Calculated properties

GGA-PBEsol predicts that CaCoNiSn2 (I-4m2, #119) has a bulk modulus B0 of 80 GPa.
GGA-PBEsol gives Gd2Au2In (P4/mbm, #127) a bulk modulus B0 of 86 GPa.